Calculated properties

1. AlAsBiGa(11-20) slab (space group R3m, #160), d_slab = 8.6 Å: LDA valence band maximum below the vacuum level 4.80 eV
2. MgO6Zn5 (space group P3m1, #156), neutral vacancy on the oxygen sublattice (V_O) (site 2 of 6), periodic cell with 36 atoms: PBEsol calculated largest eigenvalue gap in the neighborhood of the Fermi level 1.312 eV, calculated energy separation between the highest filled and lowest empty states 1.312 eV